| compound | symmetry | case | theory | remark | result |
|---|---|---|---|---|---|
| In2AlAs3 | P2_1 | silicon at the aluminum position, 1 in 4 | r2SCAN+rVV10 | - | computed width of the largest electronic gap close to EF 0.520 eV; computed energy separation between the highest filled and lowest empty states 0.000 eV |
| NbW4MoC6 | P-6m2 | neutral molybdenum-on-tungsten antisite (site 2 of 2), 48-atom cell, from the pure elements | HSE06 hybrid DFT | doubtful: it includes the strain energy of another functional's geometry | energy of formation 0.0 eV |
| WMo3C4 | Pmn2_1 | neutral molybdenum-on-tungsten antisite, 32-atom cell, from the pure elements | HSE06 hybrid DFT | doubtful: it includes the strain energy of another functional's geometry | energy of formation 0.1 eV |
| RbTlS(11-20) surface | P3m1 | 6.4 Å film | HISS | - | CBM depth below vacuum 2.1 eV |
| Sc8As3Te4S | R-3m | neutral arsenic-on-scandium antisite (next to 2 As, 1 S and 3 Te), 32-atom cell | DFT (PBEsol) | - | N(E) within ~0.4 eV of EF 0.441 states/eV per atom |
| Sc4S5Se | C2/m | (010) surface, 7.4 Å film | HSE06 hybrid DFT | - | computed band gap 2.5 eV |
| MoPd3 | I4/mmm | - | r2SCAN meta-GGA | - | cell parameter a 3.851 Å; c lattice constant 8.010 Å; mass per unit volume 11.61 g cm⁻³; mean nearest-neighbour distance 2.723 Å; separation of the closest pair of atoms 2.723 Å |
| Li2BaAs2(1 0 0) surface | I4/mmm | 13.5 Å film | HSE06 hybrid DFT | - | computed direct band gap 0.940 eV |
| Hf2TaSSe5 | - | Bi substituting for Ta in a sheet, 1 in 5 | DFT (PBEsol) | - | N(E) within ~0.4 eV of EF 0.225 states/eV per atom |
| SrCu4Sn2(1 0 1) surface | I4/mcm | 11.2 Å film | rev-vdW-DF2 | - | N(E) within ~0.2 eV of EF 0.391 states/eV per atom |
| InCoF6 | R-3 | neutral indium-on-cobalt antisite, 32-atom cell | r2SCAN meta-GGA | doubtful: the cells may differ in a second way, such as a distortion that only some of them made, so their differences needn't come from the stated change | N(E) within ~0.4 eV of EF 0.042 states/eV per atom |
| Nb6FeAs2 | P-62m | - | r2SCAN meta-GGA | - | volume 17 Å3/atom |
| La2AsTe | P4/mmm | - | DFT-LDA | - | N(E) within ~0.4 eV of EF 0.499 states/eV per atom |
| Ga6Al2AsSb7 | Cm | - | MACE-MPA-0 (machine-learned potential) | - | K0 51 GPa |
| CaSc2Pd2 | P4/mbm | - | DFT (PBEsol) | - | N(E) within ~0.4 eV of EF 0.846 states/eV per atom |
| FeCoP4 | P2/m | neutral Fe vacancy, 24-atom cell | WC | - | N(E) within ~0.4 eV of EF 0.274 states/eV per atom; DOS spin polarization near EF 2.13 %; total spin moment ms of the cell 0.388 Bohr magnetons; highest spin moment of any atom 0.144 Bohr magnetons |
| SnGe3 | R-3m | Al substituting for Sn, 1 in 8 | DFT (PBEsol) | - | ΔE_sub 0.0 eV |
| K2MnCl4Br2 | I4/mmm | - | DFT (PBEsol) | - | E_form -1.4 eV atom⁻¹ |
| LaGaAl3(1 0 0) surface | I4mm | 6.4 Å film | r2SCAN meta-GGA | - | N(E) within ~0.2 eV of EF 0.272 states/eV per atom |
| Na5HCl4 | I4/mmm | neutral vacant sodium site (next to 2 Cl and 4 H), 30-atom cell, from the pure elements | SevenNet-0 (machine-learned potential) | - | energy of formation 2.2 eV |
| HfRhPdSn | F-43m | neutral vacant rhodium site, 32-atom cell, from the pure elements | DFT (PBEsol) | - | energy of formation 1.5 eV |
| AgCuF6(10-10) surface | R-3 | 4.5 Å film | HSE06 hybrid DFT | - | computed direct band gap 2.287 eV; highest spin moment of any atom 0.035 Bohr magnetons |
| ScHfZr6 | P-6m2 | neutral Zr vacancy (site 2 of 2), 24-atom cell, from the pure elements | r2SCAN+SOC | doubtful: it includes the strain energy of another functional's geometry | energy of formation 2.6 eV |
| MoSn2O6(0 0 1) surface | P4_2/mnm | 14.6 Å film | DFT (PBEsol) | - | E_surf 0.2 J/m² |
| CoAl3 | P6_3/mmc | neutral aluminum-on-cobalt antisite, 32-atom cell, Al-rich | optB88-vdW | doubtful: it includes the strain energy of another functional's geometry | energy of formation 2.7 eV |
| Ti2V2GeSi | P4mm | hafnium at the vanadium position, 1 in 8 | SG4 | doubtful: it includes the strain energy of another functional's geometry | ΔE_sub 0.8 eV |
| Sc2CuAg3 | P4mm | - | r2SCAN meta-GGA | - | volume 18 Å3/atom |
| AuAg2S2(1 0 1) surface | I4/mmm | 10.8 Å film | HSE06 hybrid DFT | - | N(E) within ~0.2 eV of EF 0.232 states/eV per atom |
| Mg8LaZn4 | C2/m | lithium at the magnesium position (12-fold site), 1 in 16 | PET-OMat-S (machine-learned potential) | - | ΔE_sub -0.2 eV |
| Nb7Ru(1 0 0) surface | I4/mmm | 9.1 Å film | HSE06 hybrid DFT | - | computed band gap 0.0 eV |
| UFe8Al4 | I4/mmm | cobalt at the iron position (site 2 of 2), 12.5% Co | BEEF-vdW | doubtful: differences from other cells or methods may come from unequal k-meshes, smearings or other settings | total spin moment ms of the cell 10.73 Bohr magnetons |
| ScTi4Rh5 | P4/mmm | neutral vacant titanium site (14-fold site), 40-atom cell, from the pure elements | r2SCAN meta-GGA | - | energy of formation 1.7 eV |